Computed values

According to PET-OMat-S (machine-learned potential), CsTlTiF6 in P3m1, No. 156 (-3% [11-20] uniaxial strain) has an atomic volume of 20 Å³ per atom.